DFT results

Formula	System	Method	Remark	C_Q(¹⁷O) [MHz]	Asymmetry parameter of the nuclear quadrupole interaction
InGaZnO4 with an amorphous structure	O atom (bonded to 1 In and 2 Ga; 3.00 Å from the defect) at an O vacancy holding one H (charge +1; as H on metal; the missing O was bonded to 1 Ga and 3 Zn; nearest metals Zn at 1.8 Å, Zn at 1.9 Å, Zn at 2.6 Å, Ga at 3.0 Å and In at 3.4 Å)	r²SCAN	such values missed their lab check; a learned potential made the glass	5.87	0.75